| Crystal | Space group | Case | Theory | Result |
|---|---|---|---|---|
| BeZn3Te4 | I-42m | +1% (001) biaxial strain | OFR2 | strain energy per atom 0.869 meV/atom; average in-plane stress (tensile positive) 0.762 GPa |
| Ba2ZnSeO6 | Fm-3m | -1.2% (001) biaxial strain | PET-MAD-S 1.6+D3(BJ) (machine-learned potential) | strain energy per atom 1.886 meV/atom; average in-plane stress (tensile positive) -2.095 GPa |
| B1 strontia | - | -2.4% [111] uniaxial strain | r2SCAN+D4 | strain energy per atom 4.181 meV/atom; uniaxial stress (tension positive) -3.192 GPa |
| tetragonal hafnia | - | -1.2% (001) biaxial strain | r²SCAN | strain energy per atom 6.693 meV/atom; average in-plane stress (tensile positive) -7.904 GPa |
| rock-salt NaBr | Fm-3m | +2% uniaxial strain along [110], other dimensions held | PET-OMAD-S+D3(BJ) (machine-learned potential) | strain energy per atom 1.223 meV/atom; uniaxial stress (tension positive) 0.785 GPa |
| YClBr2 | C2/m | +1.5% (001) biaxial strain | LDA | strain energy per atom 1.548 meV/atom; average in-plane stress (tensile positive) 0.518 GPa |
| PbSnTe2 | R3m | -1.2% [1-100] uniaxial strain | r2SCAN+rVV10 | strain energy per atom 0.607 meV/atom; uniaxial stress (tension positive) -0.469 GPa |
| Li2Ga | Cmcm | -2% uniaxial strain along [010] | PET-MAD-S 1.6 (machine-learned potential) | strain energy per atom 0.680 meV/atom; uniaxial stress (tension positive) -0.754 GPa |
| BaTiAs2 | P63/mmc | +3.6% biaxial strain in the (0001) plane | r²SCAN | strain energy per atom 20.04 meV/atom; average in-plane stress (tensile positive) 3.348 GPa |
| SnSi7 | R3m | -3% biaxial strain in the (0001) plane | r²SCAN | strain energy per atom 24.00 meV/atom; average in-plane stress (tensile positive) -6.030 GPa |
| magnesium germanium nitride (MgGeN2) | R-3m | [11-20] axis strained by +1%, remaining dimensions unchanged | PBEsol+D3 | strain energy per atom 1.292 meV/atom; uniaxial stress (tension positive) 4.307 GPa |
| ordered Sr0.5Ca0.5O | R-3m | -1.5% (11-20) biaxial strain | AM05 | strain energy per atom 4.676 meV/atom; average in-plane stress (tensile positive) -3.333 GPa |
| hcp elemental silver | P63/mmc | strained +1.5% in shear between [11-20] and [0001] | EAM (force field) | strain energy per atom 0.358 meV/atom; shear stress 0.440 GPa |
| ordered ZnS0.5Se0.5 | P3m1 | +1% (0001) biaxial strain, out-of-plane dimension fixed | PET-OMAD-S (machine-learned potential) | strain energy per atom 2.103 meV/atom; average in-plane stress (tensile positive) 1.576 GPa |
| YHOSe | P21/m | -1.5% (001) biaxial strain | r²SCAN | strain energy per atom 3.327 meV/atom; average in-plane stress (tensile positive) -2.143 GPa |
| CdI2-type hafnium disulphide | - | [11-20] axis strained by -4.5%, remaining dimensions unchanged | BEEF-vdW | strain energy per atom 22.29 meV/atom; uniaxial stress (tension positive) -6.756 GPa |
| PdNi3Si4 | Amm2 | +2% (100) biaxial strain, out-of-plane dimension fixed | SevenNet-0 (machine-learned potential) | strain energy per atom 11.46 meV/atom; average in-plane stress (tensile positive) 6.929 GPa |
| gallium(III) nitride (GaN) | - | -2.4% [1-100] uniaxial strain | Stillinger-Weber (force field) | strain energy per atom 5.835 meV/atom; uniaxial stress (tension positive) -6.708 GPa |
| ilmenite-type magnesium metatitanate | - | -4.5% [0001] uniaxial strain | GGA-PBEsol | strain energy per atom 15.80 meV/atom; uniaxial stress (tension positive) -10.69 GPa |
| silicon ditelluride (SiTe2) | Ibam | -1.5% (001) biaxial strain | HSE06+D3(BJ) | strain energy per atom 1.915 meV/atom; average in-plane stress (tensile positive) -0.702 GPa |
| ordered CsLaS0.5Se1.5 | P3m1 | +1.5% (0001) biaxial strain, out-of-plane dimension fixed | PET-MAD-S 1.6 (machine-learned potential) | strain energy per atom 4.026 meV/atom; average in-plane stress (tensile positive) 1.190 GPa |
| C16 Zr2Ni | I4/mcm | +2.25% uniaxial strain along [110] | EAM (force field) | strain energy per atom 3.532 meV/atom; uniaxial stress (tension positive) 2.771 GPa |
| zinc-blende InP | F-43m | -1.5% biaxial strain in the (110) plane | LDA | strain energy per atom 4.754 meV/atom; average in-plane stress (tensile positive) -2.046 GPa |
| Ga3AlNAs3 | Pm | +1% (001) biaxial strain, out-of-plane dimension fixed | optB86b-vdW | strain energy per atom 2.212 meV/atom; average in-plane stress (tensile positive) 1.882 GPa |
| antifluorite magnesium silicide | - | -2.4% [001] uniaxial strain | GGA-PBEsol | strain energy per atom 4.339 meV/atom; uniaxial stress (tension positive) -2.736 GPa |
| antifluorite lithia | - | [110] axis strained by +2.4%, remaining dimensions unchanged | PBEsol+D3 | strain energy per atom 2.422 meV/atom; uniaxial stress (tension positive) 3.958 GPa |
| InAl2NP2 | I-4m2 | -4.5% [001] uniaxial strain | GGA-PBEsol | strain energy per atom 6.521 meV/atom; uniaxial stress (tension positive) -2.515 GPa |
| aluminum tetraoxycarbide (Al4CO4) | Cmc21 | -1% [010] uniaxial strain | r2SCAN+D3(BJ)-ATM | strain energy per atom 0.505 meV/atom; uniaxial stress (tension positive) -1.311 GPa |
| MgZn2S3 | P3m1 | +0.5% (0001) biaxial strain | LDA | strain energy per atom 0.447 meV/atom; average in-plane stress (tensile positive) 0.720 GPa |
| ordered AlAs0.2Sb0.8 | R3m | +1% [1-100] uniaxial strain | LDA | strain energy per atom 0.682 meV/atom; uniaxial stress (tension positive) 0.828 GPa |
| hafnium triselenide (HfSe3) | P21/m | strained +2.25% in shear between [100] and [010] | rVV10 | strain energy per atom 1.029 meV/atom; shear stress 0.587 GPa |
| KNa4CuO2Se | P4/mmm | -1.5% [001] uniaxial strain | MACE-MPA-0+D3(BJ) (machine-learned potential) | strain energy per atom 1.100 meV/atom; uniaxial stress (tension positive) -1.174 GPa |